At the rev-vdW-DF2 level, Ni(C$_{2}$H$_{4}$)Cl on Al/Ni-terminated NiAl(110) shows a shortest bond from adsorbate Ni to surface Al of 2.41 Å, a shortest bond from adsorbate Ni to surface Ni of 2.48 Å, a shortest bond from adsorbate Cl to surface Al of 2.30 Å, a longest Ni-C bond length within the adsorbate of 2.06 Å, a C-H bond length within the adsorbate of 1.09 Å and a C-C bond length within the adsorbate of 1.40 Å.